{"formula": "TaRh", "sg": "P4/mmm", "xc": "r2SCAN", "CIE L*": 81, "CIELAB a*": -4, "b*": 0.00, "C* value in CIELAB color space": 4}
{"formula": "Pt5Ag4", "sg": "I4/mmm", "xc": "r2SCAN", "CIE L*": 85, "CIELAB a*": 1, "b*": 6, "C* value in CIELAB color space": 7}
{"formula": "TiV2Ni", "sg": "P4mm", "xc": "r2SCAN", "CIE L*": 80, "CIELAB a*": 2, "b*": 3, "C* value in CIELAB color space": 4}
{"formula": "YNi₄Au₃O₁₂", "sg": "Im-3", "xc": "r2SCAN+U", "CIE L*": 49, "CIELAB a*": 0.00, "b*": -10, "C* value in CIELAB color space": 10}
{"formula": "CuGaTiSe₃", "sg": "Cmcm", "xc": "r2SCAN", "CIE L*": 72, "CIELAB a*": -1, "b*": 7, "C* value in CIELAB color space": 7}
{"formula": "V₃Fe₃Al₂", "sg": "R3m", "xc": "r2SCAN", "CIE L*": 83, "CIELAB a*": -1, "b*": -1, "C* value in CIELAB color space": 2}
{"formula": "PdSb3", "sg": "Im-3", "xc": "r2SCAN+rVV10", "CIE L*": 81, "CIELAB a*": 1, "b*": 5, "C* value in CIELAB color space": 5}
{"formula": "Ba₂NiRhIn₆", "sg": "R-3m", "xc": "r2SCAN", "CIE L*": 80, "CIELAB a*": 2, "b*": 1, "C* value in CIELAB color space": 2}